Computed values

PBEsol on HSE06 geometries gives C on Si's site next to Pt on Si's site in diamond cubic Si (Fd-3m) (charge -1, spin 1/2, about Cs symmetry, nucleus: Si with 4 Si at 2.35 to 2.37 Å, 6.02 Å from the atom with the most spin, mean of 2 alike) a Voronoi spin population of the atom of 0.023 electrons.